Computed values

Within DFT-r2SCAN, MgCdSi₂P₄ (I4̄) is found to have an elastic stiffness C16 of -0.8 GPa.